Crystal & Functional & Interface energy [J m⁻²] \\
\hline
Ta₅Si₃ contact on Ge(001) & r2SCAN & 1.40 \\
Yb contact on ZnTe(001) & r2SCAN & -3.32 \\